cubic calcium fluoride, Nb_Ca, Nb doping level: 7.69% by DFT-PBEsol (remark: doubtful: the cell's symmetry or starting geometry may have kept it from a lower structure) -> computed occupied-unoccupied gap 0.000 eV
monoclinic Mg2C3 (magnesium sesquicarbide) (space group C2/m), W_Mg, on 1 of 16 sublattice sites by PBEsol0 (remark: doubtful: the moment doesn't fit the electron count, so bands are partly filled on this k-mesh) -> computed occupied-unoccupied gap 0.000 eV, net spin magnetisation per cell 1.75 μB, largest single-site spin moment (m_max) 0.860 μB